* vacancy-compensated Er-doped Pca2₁ Hf₀.₅Zr₀.₅O₂, Er on 6.25% of cation sites and vacancies on 1.56% of O sites, (111) film, εxx = εyy = +2%, single SQS cell (Hf₁₅Zr₁₅Er₂O₆₃): r2SCAN+rVV10 average dynamical charge of Er, Born (transverse) 3.91 e, average dynamical charge of Hf, Born (transverse) 5.22 e, average dynamical charge of Zr, Born (transverse) 5.29 e, average dynamical charge of O, Born (transverse) -2.63 e